First-principles data

Calculations on the gas-phase dissociation Sn(Me-amd)2 → Sn(Me-amd) + Me-amd (Me-amd: N,N'-dimethylacetamidinato) with r²SCAN-D4//ωB97X-D3(BJ) (remark: not checked against measurements) yield a bond dissociation energy at 0 K of 2.92 eV.
With B2GP-PLYP-D3(BJ)//ωB97X-D3(BJ), we obtain for the gas-phase dissociation GaCl2(NiPr2) → GaCl(NiPr2) + Cl (remark: not checked against measurements) a bond dissociation energy at 0 K of 4.33 eV.
With PBE0-D3(BJ)//ωB97X-D3(BJ), we obtain for MoCl5(NiPr2)(g) dissociating to MoCl5(g) and NiPr2(g) (remark: not checked against measurements) a bond dissociation energy at 0 K of 1.09 eV.
Calculations on the gas-phase dissociation Cu(nacnac)(OH2) → Cu(OH2) + nacnac (nacnac: N,N'-dimethyl-2,4-pentanediiminato) with ωB97M-V//ωB97X-D3(BJ) (remark: not checked against measurements) yield a bond dissociation energy at 0 K of 3.64 eV.
With ωB97M-V//ωB97X-D3(BJ), we obtain for the gas-phase dissociation Ni(vtms)(CO)3 → Ni(CO)3 + SiMe3(vinyl) (vtms: vinyltrimethylsilane) (remark: not checked against measurements) a bond dissociation energy at 0 K of 0.75 eV.
With PBE0-D3(BJ)//ωB97X-D3(BJ), we obtain for the gas-phase dissociation Nb(SiMe3)Cl4 → Nb(SiMe3)Cl3 + Cl (remark: not checked against measurements) a bond dissociation energy at 0 K of 3.36 eV.
Calculations on the gas-phase dissociation Ru(vtms)(CO)3 → Ru(vtms)(CO)2 + CO (vtms: vinyltrimethylsilane) with ωB97M-V//ωB97X-D3(BJ) (remark: not checked against measurements) yield a bond dissociation energy at 0 K of 1.39 eV.
With B2GP-PLYP-D3(BJ)//ωB97X-D3(BJ), we obtain for the gas-phase dissociation LaCl3(thf) → LaCl2(thf) + Cl (thf: tetrahydrofuran) (remark: not checked against measurements) a bond dissociation energy at 0 K of 5.65 eV.
With CCSD(T)//ωB97X-D3(BJ), we obtain for the gas-phase dissociation GeCl3(OEt) → GeCl2(OEt) + Cl (remark: not checked against measurements) a bond dissociation energy at 0 K of 3.96 eV.
Calculations on the gas-phase dissociation Cr(CO)5(SMe2) → Cr(CO)5 + Me2S with B2GP-PLYP-D3(BJ)//ωB97X-D3(BJ) (remark: not checked against measurements) yield a bond dissociation energy at 0 K of 1.76 eV.
Calculations on the gas-phase dissociation MoO2Cl(NMe2) → MoO2(NMe2) + Cl with CCSD(T)//ωB97X-D3(BJ) (remark: not checked against measurements; some of this molecule's thresholds have a large triples correction) yield a bond dissociation energy at 0 K of 4.33 eV.
Calculations on the gas-phase dissociation AsMe2(OtBu) → AsMe(OtBu) + CH3 with CCSD(T)//ωB97X-D3(BJ) (remark: not checked against measurements) yield a bond dissociation energy at 0 K of 2.70 eV.
With ωB97M-V//ωB97X-D3(BJ), we obtain for the gas-phase dissociation Nb(tBu)F4 → Nb(tBu)F3 + F (remark: not checked against measurements) a bond dissociation energy at 0 K of 5.29 eV.
With r²SCAN-D4//ωB97X-D3(BJ), we obtain for the gas-phase dissociation CoCp(CO)(SMe2) → CoCp(SMe2) + CO (remark: not checked against measurements; a ground state's spin is unsure) a bond dissociation energy at 0 K of 2.00 eV.
With CCSD(T)//ωB97X-D3(BJ), we obtain for the gas-phase dissociation Mo(allyl)(CO)2 → Mo(allyl)(CO) + CO (remark: not checked against measurements; some of this molecule's thresholds have a large triples correction; a ground state's spin is unsure) a bond dissociation energy at 0 K of 1.70 eV.
Calculations on MgCl(NiPr2)(g) dissociating to MgCl(g) and NiPr2(g) with PBE0-D3(BJ)//ωB97X-D3(BJ) (remark: not checked against measurements) yield a bond dissociation energy at 0 K of 2.89 eV.
With ωB97M-V//ωB97X-D3(BJ), we obtain for Cr(CO)4(PH3)(g) dissociating to Cr(CO)3(PH3)(g) and CO(g) (remark: not checked against measurements) a bond dissociation energy at 0 K of 1.57 eV.
Calculations on the gas-phase dissociation La(NH2)(NEtMe)2 → La(NEtMe)2 + NH2 with ωB97M-V//ωB97X-D3(BJ) (remark: not checked against measurements) yield a bond dissociation energy at 0 K of 4.12 eV.
Calculations on the gas-phase dissociation NbPhCl4 → NbCl4 + Ph with B2GP-PLYP-D3(BJ)//ωB97X-D3(BJ) (remark: not checked against measurements) yield a bond dissociation energy at 0 K of 2.37 eV.
With CCSD(T)//ωB97X-D3(BJ), we obtain for the gas-phase dissociation GeCl3(SMe) → GeCl2(SMe) + Cl (remark: not checked against measurements) a bond dissociation energy at 0 K of 3.84 eV.
With r²SCAN-D4//ωB97X-D3(BJ), we obtain for the gas-phase dissociation MgCp(NEt2) → MgCp + NEt2 (remark: not checked against measurements) a bond dissociation energy at 0 K of 2.77 eV.
With ωB97M-V//ωB97X-D3(BJ), we obtain for the gas-phase dissociation YCl2(NHtBu) → YCl2 + NHtBu (remark: not checked against measurements) a bond dissociation energy at 0 K of 4.15 eV.
With B2GP-PLYP-D3(BJ)//ωB97X-D3(BJ), we obtain for the gas-phase dissociation CoCp(CO)(OH2) → CoCp(CO) + H2O (remark: not checked against measurements; a ground state's spin is unsure; spin-contaminated) a bond dissociation energy at 0 K of -0.32 eV.
With CCSD(T)//ωB97X-D3(BJ), we obtain for the gas-phase dissociation SnMe2(tBu) → SnMe(tBu) + CH3 (remark: not checked against measurements) a bond dissociation energy at 0 K of 1.72 eV.